Computed values

Formula	Symmetry	Case	Method	Remark	Result
ZrSi₂	Cmcm	tungsten impurity atoms dissolved, rich limits from the elemental reference phases or the onset of spontaneous vacancy formation, neglecting secondary compound phases	optB86b-vdW on r²SCAN geometries	not checked against measurements	equilibrium interstitial diffusion activation energy Q in the Zr-rich limit, measured from its lowest-energy site 3.86 eV; equilibrium interstitial diffusion activation energy Q in the Si-rich limit, measured from its lowest-energy site 4.47 eV
Nb₂N	P3̄1m	tantalum impurity atoms dissolved, rich limits from the elemental reference phases or the onset of spontaneous vacancy formation, neglecting secondary compound phases	optB86b-vdW on r²SCAN geometries	not checked against measurements; a lower, disordered structure isn't counted; this route is in doubt	equilibrium interstitial diffusion activation energy Q in the Nb-rich limit, measured from its lowest-energy site 8.34 eV; equilibrium interstitial diffusion activation energy Q in the N-rich limit, measured from its lowest-energy site 9.91 eV
W₂C	P3̄1m	gold impurity atoms dissolved, rich limits from the elemental reference phases or the onset of spontaneous vacancy formation, neglecting secondary compound phases	PBEsol on r²SCAN geometries	not checked against measurements	equilibrium interstitial diffusion activation energy Q in the W-rich limit, measured from its lowest-energy site 4.73 eV; equilibrium interstitial diffusion activation energy Q in the C-rich limit, measured from its lowest-energy site 4.84 eV
TaN	P6̄m2	osmium impurity atoms dissolved, rich limits from the elemental reference phases or the onset of spontaneous vacancy formation, neglecting secondary compound phases	RPBE on r²SCAN geometries	not checked against measurements	equilibrium interstitial diffusion activation energy Q in the Ta-rich limit, measured from its lowest-energy site 9.38 eV; equilibrium interstitial diffusion activation energy Q in the N-rich limit, measured from its lowest-energy site 11.27 eV
TiSi2	Cmcm	dissolved Ir, rich limits set by the pure elements or spontaneous vacancies, ignoring other compounds	DFT-r2SCAN	not checked against measurements	equilibrium interstitial diffusion activation energy Q in the Ti-rich limit, measured from its lowest-energy site 5.19 eV; equilibrium interstitial diffusion activation energy Q in the Si-rich limit, measured from its lowest-energy site 4.48 eV
VN	P-6m2	dissolved Be, rich limits set by the pure elements or spontaneous vacancies, ignoring other compounds	PBEsol on r²SCAN geometries	not checked against measurements; a structure wasn't relaxed in its final electronic state	equilibrium interstitial diffusion activation energy Q in the V-rich limit, measured from its lowest-energy site 5.11 eV; equilibrium interstitial diffusion activation energy Q in the N-rich limit, measured from its lowest-energy site 6.23 eV
RuSi	Pm-3m	dissolved Au, rich limits set by the pure elements or spontaneous vacancies, ignoring other compounds	optB86b-vdW on r²SCAN geometries	not checked against measurements; this route is in doubt	equilibrium interstitial diffusion activation energy Q in the Ru-rich limit, measured from its lowest-energy site 7.03 eV; equilibrium interstitial diffusion activation energy Q in the Si-rich limit, measured from its lowest-energy site 6.70 eV
MoP	P6̄m2	iron impurity atoms dissolved, rich limits from the elemental reference phases or the onset of spontaneous vacancy formation, neglecting secondary compound phases	DFT-r2SCAN	not checked against measurements	equilibrium interstitial diffusion activation energy Q in the Mo-rich limit, measured from its lowest-energy site 3.69 eV; equilibrium interstitial diffusion activation energy Q in the P-rich limit, measured from its lowest-energy site 5.10 eV
Ti	P6₃/mmc	rhodium impurity atoms dissolved	PBEsol on r²SCAN geometries	the same calculation in r2SCAN missed its lab check	equilibrium interstitial diffusion activation energy Q, measured from its lowest-energy site 1.78 eV